First-principles data

HSE06 on r²SCAN geometries run on C (Fd-3m), Al on C's site at the Lomer edge dislocation, Burgers vector 1/2⟨110⟩, line along ⟨110⟩, glide plane (001), core structure: 5/7 ring, one defect per 10.1 Å of line (remark: the same calculation in r2SCAN missed its lab check in Si; the crystal between the cell's cores is strongly sheared) finished: binding energy to the dislocation (positive = attractive) at a Fermi level 0.03 eV above the VBM = 6.13 eV, binding energy to the dislocation (positive = attractive) at a Fermi level 4.49 eV above the VBM = 6.09 eV
rev-vdW-DF2//r²SCAN+rVV10 run on Ge(100)-(2×1) slab fully I-capped at the dimers, one I per dimer atom, etch step (*Ge)2(*GeI)GeI + Br(g) → (*Ge)2GeIBr + *GeI• (Br• breaking the Ge-Ge dimer bond), 1.28 nm² slab cell (remark: r2SCAN+rVV10 missed its lab check on barriers; its electronic state is in doubt; semilocal DFT tends to lower or remove radicals' barriers; the etchant has already bound at the start; the saddle may be that of another motion) finished: activation energy barrier, intermediate as reference = 0.36 eV